First-principles data

Magnéli phase V5O9 (space group P-1), +2.4% biaxial strain in the (001) plane, other dimensions held
functional: DFT (PBEsol)
mean nearest-neighbour distance: 1.889 angstrom
minimum first-shell coordination distance d_min of V: 1.815 angstrom
maximum first-shell V–neighbour separation r_max: 2.142 angstrom

DyFe4Lu (space group F-43m), under biaxial strain of +2.4% in the (001) plane, other dimensions fixed
functional: DFT (PBEsol)
mean nearest-neighbour distance: 2.653 angstrom
minimum first-shell coordination distance d_min of Dy: 2.927 angstrom
maximum first-shell Dy–neighbour separation r_max: 3.093 angstrom

Bi2GeSe2Te2, atomically thin sheet
functional: rVV10
mean nearest-neighbour distance: 2.930 angstrom
vertical height h between the lowest and highest atoms: 11.48 angstrom
unit-cell parameter a: 4.261 angstrom
cell length b: 7.367 angstrom
mean bond length between the Bi site and its 6 nearest neighbours: 3.146 angstrom

smithsonite (zinc carbonate) (space group R-3c), under biaxial strain of +1.5% in the (0001) plane, other dimensions fixed
functional: DFT (PBEsol)
mean nearest-neighbour distance: 1.464 angstrom
minimum first-shell coordination distance d_min of Zn: 2.134 angstrom
maximum first-shell Zn–neighbour separation r_max: 2.134 angstrom